Calculated properties

monoclinic HfO2 in P21/c, Lu on Hf's site next to interstitial Li, in its lowest form at each charge by hybrid DFT (HSE06) (remark: not checked against measurements) → defect relaxation volume for q = 0 7.1 Å^3, rate of change of formation energy with (001) in-plane biaxial tensile strain at charge 0 -138 meV/%, strain derivative of the defect formation energy under uniaxial tension along [100], charge state 0 -67 meV/%